{"formula": "β-Ga2O3", "sg": "C2/m", "case": "S on O's site next to interstitial H, on the O site with 3 Ga neighbours at a mean 1.91 Å, net spin 0 μB at charge +3 and 1 μB at charge +2", "xc": "HSE06", "remark": "a lower electronic state was found; one charge is never the lowest (negative U); the pair isn't bound at some charges; from an extrapolated curve; such values missed their lab check", "relaxation energy (charge +2, from the geometry of charge +3) [eV]": 2.50}
{"formula": "zinc oxide", "case": "antimony replacing zinc, spin magnetic moments of 0 and 1 μB in charge states +3 and +2, respectively, metastable in charge state +2", "xc": "HISS", "remark": "one charge is never the lowest (negative U); from an extrapolated curve; such values missed their lab check", "relaxation energy (charge +2, from the geometry of charge +3) [eV]": 0.88, "Huang Rhys factor (charge +2, from the geometry of charge +3)": 18}
{"formula": "α-Al2O3", "sg": "R-3c", "case": "C on Al's site, net spin 1 μB at charge -2 and 2 μB at charge -3", "xc": "HSE06", "remark": "one charge is never the lowest (negative U); the spin is unsure; such values missed their lab check", "relaxation energy (charge -2, from the geometry of charge -3) [eV]": 1.51, "Huang Rhys factor (charge -2, from the geometry of charge -3)": 26, "effective phonon energy (charge -2, along the -2/-3 configuration coordinate) [meV]": 51, "relaxation energy (charge -3, from the geometry of charge -2) [eV]": 1.91, "Huang Rhys factor (charge -3, from the geometry of charge -2)": 25, "effective phonon energy (charge -3, along the -2/-3 configuration coordinate) [meV]": 72}
{"formula": "monoclinic zirconia", "case": "palladium replacing zirconium, spin magnetic moments of 1 and 0 μB in charge states -1 and -2, respectively, metastable in charge state -2", "xc": "r2SCAN", "remark": "a lower electronic state was found; such values missed their lab check", "relaxation energy (charge -1, from the geometry of charge -2) [eV]": 0.94, "Huang Rhys factor (charge -1, from the geometry of charge -2)": 21, "effective phonon energy (charge -1, along the -1/-2 configuration coordinate) [meV]": 38, "relaxation energy (charge -2, from the geometry of charge -1) [eV]": 0.90, "Huang Rhys factor (charge -2, from the geometry of charge -1)": 21, "effective phonon energy (charge -2, along the -1/-2 configuration coordinate) [meV]": 34}
{"formula": "zinc-blende GaAs", "sg": "F-43m", "case": "Ag on Ga's site, net spin 1 μB at charge -1 and 0 μB at charge -2", "xc": "DD-r²SCAN", "remark": "such values missed their lab check", "relaxation energy (charge -1, from the geometry of charge -2) [eV]": 0.09, "Huang Rhys factor (charge -1, from the geometry of charge -2)": 6.4, "effective phonon energy (charge -1, along the -1/-2 configuration coordinate) [meV]": 13, "relaxation energy (charge -2, from the geometry of charge -1) [eV]": 0.10, "Huang Rhys factor (charge -2, from the geometry of charge -1)": 6.8, "effective phonon energy (charge -2, along the -1/-2 configuration coordinate) [meV]": 14}
{"formula": "anatase titanium dioxide", "case": "iron replacing titanium, total magnetic moment 4 μB for q = +2 and 3 μB for q = +1", "xc": "HSE06", "remark": "the same atoms are lower as another defect; the spin is unsure; such values missed their lab check", "relaxation energy (charge +2, from the geometry of charge +1) [eV]": 0.97, "Huang Rhys factor (charge +2, from the geometry of charge +1)": 22, "effective phonon energy (charge +2, along the +2/+1 configuration coordinate) [meV]": 37, "relaxation energy (charge +1, from the geometry of charge +2) [eV]": 1.21, "Huang Rhys factor (charge +1, from the geometry of charge +2)": 24, "effective phonon energy (charge +1, along the +2/+1 configuration coordinate) [meV]": 45}
{"formula": "4H-SiC", "sg": "P63mc", "case": "F on C's site next to a vacancy of C, on the quasi-cubic site of C and the quasi-cubic site of C, net spin 1 μB at charge 0 and 0 μB at charge -1", "xc": "r2SCAN", "remark": "such values missed their lab check", "relaxation energy (charge 0, from the geometry of charge -1) [eV]": 0.63, "relaxation energy (charge -1, from the geometry of charge 0) [eV]": 0.56}
{"formula": "quartz (silica)", "sg": "P3_221, no. 154", "case": "oxygen divacancy, spin magnetic moments of 0 and 1 μB in charge states 0 and -1, respectively, metastable in charge state 0", "xc": "HISS", "remark": "such values missed their lab check", "relaxation energy (charge 0, from the geometry of charge -1) [eV]": 1.37, "Huang Rhys factor (charge 0, from the geometry of charge -1)": 47, "effective phonon energy (charge 0, along the 0/-1 configuration coordinate) [meV]": 24, "relaxation energy (charge -1, from the geometry of charge 0) [eV]": 1.46, "Huang Rhys factor (charge -1, from the geometry of charge 0)": 46, "effective phonon energy (charge -1, along the 0/-1 configuration coordinate) [meV]": 26}
{"formula": "wurtzite GaN", "sg": "P63mc", "case": "In on Ga's site next to a vacancy of Ga, net spin 2 μB at charge +1 and 3 μB at charge 0", "xc": "DD-r²SCAN", "remark": "the same atoms are lower as another defect; may be a broken-symmetry spin state; the spin is unsure; such values missed their lab check", "relaxation energy (charge +1, from the geometry of charge 0) [eV]": 0.56, "Huang Rhys factor (charge +1, from the geometry of charge 0)": 16, "effective phonon energy (charge +1, along the +1/0 configuration coordinate) [meV]": 29, "relaxation energy (charge 0, from the geometry of charge +1) [eV]": 0.42, "Huang Rhys factor (charge 0, from the geometry of charge +1)": 12, "effective phonon energy (charge 0, along the +1/0 configuration coordinate) [meV]": 26}
{"formula": "silicon", "case": "boron substitutional paired with interstitial chromium, total magnetic moment 4 μB for q = +1 and 5 μB for q = 0", "xc": "HSE06", "remark": "such values missed their lab check", "relaxation energy (charge +1, from the geometry of charge 0) [eV]": 0.03, "Huang Rhys factor (charge +1, from the geometry of charge 0)": 1.3, "effective phonon energy (charge +1, along the +1/0 configuration coordinate) [meV]": 24, "relaxation energy (charge 0, from the geometry of charge +1) [eV]": 0.03, "Huang Rhys factor (charge 0, from the geometry of charge +1)": 1.3, "effective phonon energy (charge 0, along the +1/0 configuration coordinate) [meV]": 24}
{"formula": "o-hafnium oxide", "sg": "Pca2_1, no. 29", "case": "oxygen interstitial, total magnetic moment 0 μB for q = 0 and 1 μB for q = -1", "xc": "HSE06", "remark": "a lower electronic state was found; one charge is never the lowest (negative U); from an extrapolated curve; such values missed their lab check", "relaxation energy (charge -1, from the geometry of charge 0) [eV]": 4.02, "Huang Rhys factor (charge -1, from the geometry of charge 0)": 100}
{"formula": "ordered Hf0.5Zr0.5O2", "sg": "Pc, no. 7", "case": "gallium replacing hafnium paired with a vacant oxygen site, O site, 2 Hf + 1 Zr neighbours at a mean 2.11 Å, net moment 0 μB at charge +1 and 1 μB at charge 0, metastable form at charge +1", "xc": "HISS", "remark": "one charge is never the lowest (negative U); such values missed their lab check", "relaxation energy (charge +1, from the geometry of charge 0) [eV]": 1.67, "Huang Rhys factor (charge +1, from the geometry of charge 0)": 51, "effective phonon energy (charge +1, along the +1/0 configuration coordinate) [meV]": 29, "relaxation energy (charge 0, from the geometry of charge +1) [eV]": 1.25, "Huang Rhys factor (charge 0, from the geometry of charge +1)": 43, "effective phonon energy (charge 0, along the +1/0 configuration coordinate) [meV]": 25}
{"formula": "antiferrodistortive strontium titanate", "case": "cadmium replacing titanium, spin magnetic moments of 1 and 0 μB in charge states +1 and 0, respectively, metastable in charge state 0", "xc": "r2SCAN", "remark": "one charge would lose its carrier to a band; depends on the cell's size; may include a distortion of the host itself; from an extrapolated curve; such values missed their lab check", "relaxation energy (charge +1, from the geometry of charge 0) [eV]": 0.64, "Huang Rhys factor (charge +1, from the geometry of charge 0)": 19}
{"formula": "aluminum nitride", "case": "zinc replacing aluminum paired with a vacant nitrogen site, total magnetic moment 1 μB for q = +1 and 0 μB for q = 0", "xc": "HSE06", "remark": "such values missed their lab check", "relaxation energy (charge +1, from the geometry of charge 0) [eV]": 1.03, "Huang Rhys factor (charge +1, from the geometry of charge 0)": 32, "effective phonon energy (charge +1, along the +1/0 configuration coordinate) [meV]": 28, "relaxation energy (charge 0, from the geometry of charge +1) [eV]": 1.18, "Huang Rhys factor (charge 0, from the geometry of charge +1)": 30, "effective phonon energy (charge 0, along the +1/0 configuration coordinate) [meV]": 34}
{"formula": "rhombohedral lanthanum aluminate", "case": "nitrogen replacing oxygen, spin magnetic moments of 1 and 2 μB in charge states +2 and +1, respectively, metastable in charge state +1", "xc": "DD-r²SCAN", "remark": "one charge is never the lowest (negative U); such values missed their lab check", "relaxation energy (charge +2, from the geometry of charge +1) [eV]": 1.57, "Huang Rhys factor (charge +2, from the geometry of charge +1)": 60, "effective phonon energy (charge +2, along the +2/+1 configuration coordinate) [meV]": 22, "effective phonon energy (charge +1, along the +2/+1 configuration coordinate) [meV]": 22, "emission width at 0 K (hole capture at charge +1) [eV]": 0.52}
{"formula": "cubic boron nitride", "case": "iron replacing boron, spin magnetic moments of 0 and 1 μB in charge states +1 and 0, respectively, metastable in charge state 0", "xc": "r2SCAN", "remark": "such values missed their lab check", "relaxation energy (charge +1, from the geometry of charge 0) [eV]": 0.52, "Huang Rhys factor (charge +1, from the geometry of charge 0)": 6.4, "effective phonon energy (charge +1, along the +1/0 configuration coordinate) [meV]": 67, "relaxation energy (charge 0, from the geometry of charge +1) [eV]": 0.53, "Huang Rhys factor (charge 0, from the geometry of charge +1)": 6.4, "effective phonon energy (charge 0, along the +1/0 configuration coordinate) [meV]": 70}